GeSb$_{2}$Te$_{4}$ [R$\bar{3}$m, no. 166], (10$\bar{1}$1) surface plane, 3.7 Å thick film by DFT-LDA => surface energy 0.6 J/m2
hcp Ni [P6$_{3}$/mmc, no. 194], (0001) surface plane, 12.1 Å thick film by DFT-LDA => work function 5.5 eV; vs observed: Ni (fcc, Fm-3m): work function 5.15 eV
TiGe2O6 [C2/c] by HSE03 => computed band gap 4.8 eV
MnFeNi$_{2}$ [P4/mmm, no. 123] by GGA-PBE => density of states within about 0.2 eV of the Fermi level 0.761 states/eV per atom, mean Fermi velocity 3.643 10⁵ m/s, spin polarisation near the Fermi level -43.21 %, shear modulus (Hill average) 70.64 GPa, Young's modulus (Hill average) 183.7 GPa, elastic constant C11 254.5 GPa